First-principles data

With DFT (r2SCAN), we obtain for Cr3Pd2 (I4/mmm) a calculated band-gap energy of 0.00 eV.
With hybrid DFT (HSE06), we obtain for HgTe4Zn3(010) surface (No. 8) (4.4 Å film) a calculated band-gap energy of 2.75 eV.